Rb₂TiF₆ (No. 186) by DFT-r2SCAN => largest longitudinal component of the piezoelectric stress tensor in any direction 0.11 C/m2, max. longitudinal piezo coefficient d 2.2 pC/N, maximum shear piezoelectric charge constant 1.3 pC/N, absolute value of the hydrostatic piezoelectric charge coefficient 4.0 pC/N, maximum longitudinal piezoelectric voltage coefficient 39.0 mV m/N, largest squared electromechanical coupling coefficient for thickness vibration 0.6 %
Ca₂AlVO₅ (No. 8) by r²SCAN+U and HSE06 => largest longitudinal component of the piezoelectric stress tensor in any direction 0.47 C/m2, max. longitudinal piezo coefficient d 2.9 pC/N, maximum shear piezoelectric charge constant 6.1 pC/N, absolute value of the hydrostatic piezoelectric charge coefficient 2.0 pC/N, maximum longitudinal piezoelectric voltage coefficient 27.7 mV m/N, largest squared electromechanical coupling coefficient for thickness vibration 1.0 %
SrBiO₂(NO₃) (No. 8) by DFT-r2SCAN => largest longitudinal component of the piezoelectric stress tensor in any direction 0.21 C/m2, max. longitudinal piezo coefficient d 2.2 pC/N, maximum shear piezoelectric charge constant 4.2 pC/N, absolute value of the hydrostatic piezoelectric charge coefficient 2.3 pC/N, maximum longitudinal piezoelectric voltage coefficient 25.0 mV m/N, largest squared electromechanical coupling coefficient for thickness vibration 0.6 %
benitoite-type TlGe₃TaO₉ by DFT-r2SCAN => largest longitudinal component of the piezoelectric stress tensor in any direction 0.14 C/m2, max. longitudinal piezo coefficient d 1.5 pC/N, maximum shear piezoelectric charge constant 3.0 pC/N, absolute value of the hydrostatic piezoelectric charge coefficient 0.0 pC/N, maximum longitudinal piezoelectric voltage coefficient 12.1 mV m/N, largest squared electromechanical coupling coefficient for thickness vibration 0.1 %
LaInTeO₆ (No. 149) by DFT-r2SCAN => largest longitudinal component of the piezoelectric stress tensor in any direction 0.31 C/m2, max. longitudinal piezo coefficient d 2.6 pC/N, maximum shear piezoelectric charge constant 5.2 pC/N, absolute value of the hydrostatic piezoelectric charge coefficient 0.0 pC/N, maximum longitudinal piezoelectric voltage coefficient 21.3 mV m/N, largest squared electromechanical coupling coefficient for thickness vibration 0.3 %
WMoSeS₃ (No. 156) by r²SCAN+rVV10 and r²SCAN => largest longitudinal component of the piezoelectric stress tensor in any direction 0.00 C/m2, max. longitudinal piezo coefficient d 0.1 pC/N, maximum shear piezoelectric charge constant 0.1 pC/N, absolute value of the hydrostatic piezoelectric charge coefficient 0.1 pC/N, maximum longitudinal piezoelectric voltage coefficient 1.5 mV m/N, largest squared electromechanical coupling coefficient for thickness vibration 0.0 %
CoAlCr₄S₈ (No. 216) by r²SCAN and HSE06 => largest longitudinal component of the piezoelectric stress tensor in any direction 0.20 C/m2, max. longitudinal piezo coefficient d 2.0 pC/N, maximum shear piezoelectric charge constant 3.4 pC/N, absolute value of the hydrostatic piezoelectric charge coefficient 0.0 pC/N, maximum longitudinal piezoelectric voltage coefficient 18.2 mV m/N, largest squared electromechanical coupling coefficient for thickness vibration 0.2 %
BaMnSi₃O₉ (No. 188) by r²SCAN+U and HSE06 => largest longitudinal component of the piezoelectric stress tensor in any direction 0.04 C/m2, max. longitudinal piezo coefficient d 0.3 pC/N, maximum shear piezoelectric charge constant 0.6 pC/N, absolute value of the hydrostatic piezoelectric charge coefficient 0.0 pC/N, maximum longitudinal piezoelectric voltage coefficient 3.9 mV m/N, largest squared electromechanical coupling coefficient for thickness vibration 0.0 %
Cu₃VTeS₃ (No. 160) by DFT-r2SCAN => largest longitudinal component of the piezoelectric stress tensor in any direction 0.17 C/m2, max. longitudinal piezo coefficient d 3.1 pC/N, maximum shear piezoelectric charge constant 5.4 pC/N, absolute value of the hydrostatic piezoelectric charge coefficient 1.7 pC/N, maximum longitudinal piezoelectric voltage coefficient 42.9 mV m/N, largest squared electromechanical coupling coefficient for thickness vibration 0.5 %
Ba₃FeSbO₇ (No. 107) by r²SCAN+U and HSE06 => largest longitudinal component of the piezoelectric stress tensor in any direction 1.07 C/m2, max. longitudinal piezo coefficient d 11.0 pC/N, maximum shear piezoelectric charge constant 9.1 pC/N, absolute value of the hydrostatic piezoelectric charge coefficient 7.5 pC/N, maximum longitudinal piezoelectric voltage coefficient 84.9 mV m/N, largest squared electromechanical coupling coefficient for thickness vibration 7.6 %
Y₃BeCrS₇ (No. 173) by r²SCAN and HSE06 => largest longitudinal component of the piezoelectric stress tensor in any direction 0.75 C/m2, max. longitudinal piezo coefficient d 6.8 pC/N, maximum shear piezoelectric charge constant 7.2 pC/N, absolute value of the hydrostatic piezoelectric charge coefficient 4.5 pC/N, maximum longitudinal piezoelectric voltage coefficient 49.8 mV m/N, largest squared electromechanical coupling coefficient for thickness vibration 3.4 %
K₃Nb₃O₆(BO₃)₂ (No. 157) by DFT-r2SCAN => largest longitudinal component of the piezoelectric stress tensor in any direction 4.37 C/m2, max. longitudinal piezo coefficient d 36.7 pC/N, maximum shear piezoelectric charge constant 32.8 pC/N, absolute value of the hydrostatic piezoelectric charge coefficient 23.3 pC/N, maximum longitudinal piezoelectric voltage coefficient 108 mV m/N, largest squared electromechanical coupling coefficient for thickness vibration 43.1 %
CaRuO₃ (No. 182) by PBEsol+U => largest longitudinal component of the piezoelectric stress tensor in any direction 0.04 C/m2, max. longitudinal piezo coefficient d 0.2 pC/N, maximum shear piezoelectric charge constant 3.2 pC/N, absolute value of the hydrostatic piezoelectric charge coefficient 0.0 pC/N, maximum longitudinal piezoelectric voltage coefficient 1.9 mV m/N, largest squared electromechanical coupling coefficient for thickness vibration 0.0 %
C₅H₁₁KO₈S (No. 4) by r²SCAN+rVV10 and r²SCAN => largest longitudinal component of the piezoelectric stress tensor in any direction 0.19 C/m2, maximum effective transverse piezoelectric coefficient e_31,f 0.31 C/m2
BeSO₄ (No. 82) by DFT-r2SCAN => largest longitudinal component of the piezoelectric stress tensor in any direction 0.11 C/m2, max. longitudinal piezo coefficient d 1.4 pC/N, maximum shear piezoelectric charge constant 5.9 pC/N, absolute value of the hydrostatic piezoelectric charge coefficient 0.0 pC/N, maximum longitudinal piezoelectric voltage coefficient 37.5 mV m/N, largest squared electromechanical coupling coefficient for thickness vibration 0.3 %
NiCoTeO₆ (No. 102) by PBEsol+U => largest longitudinal component of the piezoelectric stress tensor in any direction 0.09 C/m2, max. longitudinal piezo coefficient d 0.5 pC/N, maximum shear piezoelectric charge constant 1.4 pC/N, absolute value of the hydrostatic piezoelectric charge coefficient 0.2 pC/N, maximum longitudinal piezoelectric voltage coefficient 2.6 mV m/N, largest squared electromechanical coupling coefficient for thickness vibration 0.0 %
NaNiIO₆ (No. 149) by DFT-r2SCAN => largest longitudinal component of the piezoelectric stress tensor in any direction 0.26 C/m2, max. longitudinal piezo coefficient d 1.8 pC/N, maximum shear piezoelectric charge constant 3.5 pC/N, absolute value of the hydrostatic piezoelectric charge coefficient 0.0 pC/N, maximum longitudinal piezoelectric voltage coefficient 18.7 mV m/N, largest squared electromechanical coupling coefficient for thickness vibration 0.3 %
Mo2TeSe3 (P-6m2) by r²SCAN+rVV10 and r²SCAN => largest longitudinal component of the piezoelectric stress tensor in any direction 0.05 C/m2, max. longitudinal piezo coefficient d 0.4 pC/N, maximum shear piezoelectric charge constant 0.7 pC/N, absolute value of the hydrostatic piezoelectric charge coefficient 0.0 pC/N, maximum longitudinal piezoelectric voltage coefficient 2.2 mV m/N, largest squared electromechanical coupling coefficient for thickness vibration 0.0 %
CsCdPO₄ (No. 4) by DFT-r2SCAN => largest longitudinal component of the piezoelectric stress tensor in any direction 0.27 C/m2, max. longitudinal piezo coefficient d 6.9 pC/N, maximum shear piezoelectric charge constant 14.7 pC/N, maximum longitudinal piezoelectric voltage coefficient 91.4 mV m/N, largest squared electromechanical coupling coefficient for thickness vibration 1.4 %, maximum thickness-shear electromechanical coupling coefficient k² 3.2 %
In₃AsTeSe₂ (No. 8) by r²SCAN+rVV10 and r²SCAN => largest longitudinal component of the piezoelectric stress tensor in any direction 0.36 C/m2, max. longitudinal piezo coefficient d 6.2 pC/N, maximum shear piezoelectric charge constant 8.9 pC/N, absolute value of the hydrostatic piezoelectric charge coefficient 4.5 pC/N, maximum longitudinal piezoelectric voltage coefficient 61.8 mV m/N, largest squared electromechanical coupling coefficient for thickness vibration 2.1 %
Sn₂(PO₄)Cl (No. 40) by DFT-r2SCAN => largest longitudinal component of the piezoelectric stress tensor in any direction 0.85 C/m2, max. longitudinal piezo coefficient d 14.8 pC/N, maximum shear piezoelectric charge constant 22.4 pC/N, absolute value of the hydrostatic piezoelectric charge coefficient 7.6 pC/N, maximum longitudinal piezoelectric voltage coefficient 113 mV m/N, largest squared electromechanical coupling coefficient for thickness vibration 9.0 %
SrFeRhO6 (P312) by r²SCAN+U and HSE06 => largest longitudinal component of the piezoelectric stress tensor in any direction 0.21 C/m2, max. longitudinal piezo coefficient d 2.3 pC/N, maximum shear piezoelectric charge constant 4.9 pC/N, absolute value of the hydrostatic piezoelectric charge coefficient 0.0 pC/N, maximum longitudinal piezoelectric voltage coefficient 12.6 mV m/N, largest squared electromechanical coupling coefficient for thickness vibration 0.1 %
Li₃FeF₆ (No. 33) by r²SCAN+U and HSE06 => largest longitudinal component of the piezoelectric stress tensor in any direction 0.19 C/m2, max. longitudinal piezo coefficient d 2.1 pC/N, maximum shear piezoelectric charge constant 4.6 pC/N, absolute value of the hydrostatic piezoelectric charge coefficient 1.3 pC/N, maximum longitudinal piezoelectric voltage coefficient 25.9 mV m/N, largest squared electromechanical coupling coefficient for thickness vibration 0.4 %
RuSbO₄ (No. 109) by r²SCAN and HSE06 => largest longitudinal component of the piezoelectric stress tensor in any direction 0.11 C/m2, max. longitudinal piezo coefficient d 0.5 pC/N, maximum shear piezoelectric charge constant 1.2 pC/N, absolute value of the hydrostatic piezoelectric charge coefficient 0.2 pC/N, maximum longitudinal piezoelectric voltage coefficient 5.1 mV m/N, largest squared electromechanical coupling coefficient for thickness vibration 0.0 %